First-principles data

formula; case; theory; remark; result
(101)-oriented α-cristobalite SiO2 with 4.9 single surface silanol groups per square nanometer; "etch step (*O)2(*S)SiF + H(g) → (*O)2SiHF + *S• (H• breaking the Si-S back bond, from the Si side; S in place of one of the site's O neighbours), 1.63 nm² cell"; HSE06-D3(BJ)//r2SCAN+rVV10 with a ωB97M-V cluster correction; not checked against measurements; "adsorption energy E_ads before reaction (negative = exothermic) 0.01 eV; product energy relative to the separated reactants 0.33 eV"
(0001)-oriented α-Al2O3 with a hydroxylated surface, 15.3 bridge-bonded OH per nm²; reaction Cr(CO)6 → Cr(CO)5* + CO (neutral ligand's displacement), 1.37 nm² cell; ωB97M-V//r2SCAN+rVV10; not checked against measurements; "E_ads before reaction (negative = bound) -0.47 eV; energy of reaction between isolated reactants and isolated products 0.42 eV; pre-desorption reaction energy, from separated reactants to adsorbed products 0.18 eV; desorption energy of the gas-phase product 0.24 eV"